Computed values

crystal  symmetry  functional  lowest q = 0 optical phonon frequency ν_opt (minus sign if imaginary) [1/cm]
Na2Zn2PAs  P-6m2  PET-OMat-S (machine-learned potential)  40.40